Simulation summary

The point defect Li_i in monoclinic hafnium oxide in P21/c (q = 0, S = 1/2, approximately C1 symmetry) was studied in r2SCAN on HSE06 geometries (remark: this charge is never the stable one), where its spin population summed over all Hf atoms equals 0.64 electrons, its spin population summed over all Li atoms equals 0.01 electrons and its spin population summed over all O atoms equals 0.36 electrons.